{"compound": "In₂Al₅P₃As₄", "space_group": "R3m", "system": "Te replacing P (Te_{P}) (next to 4 Al), 1 in 9", "method": "GGA-PBEsol", "remark": "doubtful: it relaxed to a cell whose proportions differ from the given one's by over 8%", "substitution energy [eV]": 1.22}
{"compound": "ScHf₃Al₈", "space_group": "Cm", "system": "Tl replacing Al (Tl_{Al}) (site 2 of 4), 1 in 24", "method": "r2SCAN+SOC", "remark": "doubtful: it includes the strain energy of another functional's geometry", "substitution energy [eV]": 1.72}
{"compound": "LaPdGa", "space_group": "P31m", "system": "Zn replacing Ga (Zn_{Ga}), 1 in 9", "method": "GGA-PBEsol", "substitution energy [eV]": 0.56}
{"compound": "Zn₂STe", "space_group": "Cm", "system": "Se replacing Te (Se_{Te}) (site 2 of 3), 1 in 9", "method": "SG4", "remark": "doubtful: it includes the strain energy of another functional's geometry", "substitution energy [eV]": -0.77}
{"compound": "MgCd2ZnTe4", "space_group": "P1", "system": "Ag substituting for Mg, 1 in 4", "method": "r2SCAN+SOC", "remark": "doubtful: it includes the strain energy of another functional's geometry", "substitution energy [eV]": 2.38}
{"compound": "Ba₅Sr₄Ca₄", "space_group": "P1̄", "system": "Y replacing Sr (Y_{Sr}), 1 in 8", "method": "BEEF-vdW", "substitution energy [eV]": 0.73}
{"compound": "MgPt₂Ga", "space_group": "I4/mmm", "system": "Li replacing Mg (Li_{Mg}), 1 in 8", "method": "HSE", "substitution energy [eV]": -0.07}
{"compound": "Hf₂WAl₃", "space_group": "R3̄m", "system": "Si replacing Al (Si_{Al}), 1 in 12", "method": "PET-MAD-S 1.6 (machine-learned potential)", "substitution energy [eV]": -0.34}
{"compound": "ZrSiC2", "space_group": "P3m1", "system": "Nb substituting for Zr, 1 in 9", "method": "GGA-PBEsol", "remark": "doubtful", "substitution energy [eV]": 0.57}
{"compound": "2H-SnS2", "space_group": "P-3m1", "system": "Ta substituting for Sn, 1 in 9", "method": "HSE06+D3(BJ)", "remark": "doubtful: it includes the strain energy of another functional's geometry", "substitution energy [eV]": -0.81}
{"compound": "Y2RuAgC", "space_group": "P4/mmm", "system": "Cd substituting for Ag, 1 in 6", "method": "r2SCAN+SOC", "remark": "doubtful: it includes the strain energy of another functional's geometry", "substitution energy [eV]": -0.24}
{"compound": "D022 titanium trialuminide", "system": "Au replacing Ti (Au_{Ti}), 1 in 9", "method": "MACE-MPA-0 (machine-learned potential)", "substitution energy [eV]": 1.62}
{"compound": "Ca3N2", "space_group": "R-3c", "system": "Zn substituting for Ca, 1 in 18", "method": "r²SCAN", "substitution energy [eV]": 1.46}
{"compound": "Sr₂RuPt₃Ge₄", "space_group": "P4̄m2", "system": "Au replacing Pt (Au_{Pt}) (4-fold site), 1 in 9", "method": "GGA-PBEsol", "remark": "doubtful: it relaxed to a cell whose proportions differ from the given one's by over 8%", "substitution energy [eV]": 1.08}
{"compound": "YAl₃C₃", "space_group": "P6₃/mmc", "system": "Cd replacing Al (Cd_{Al}) (3-fold site), 1 in 24", "method": "r²SCAN", "remark": "doubtful", "substitution energy [eV]": 4.33}
{"compound": "Sc3Te4", "space_group": "Cmmm", "system": "Cl substituting for Te (5-fold site), 1 in 16", "method": "LDA", "remark": "doubtful: it includes the strain energy of another functional's geometry", "substitution energy [eV]": -0.44}